Computed values

| compound | symmetry | functional | calculated band gap [eV] |
|---|---|---|---|
| Rh3Al5 | Fmm2 | HISS | 0.00 |
| BaCaSiS4 | P21/m | r2SCAN | 3.06 |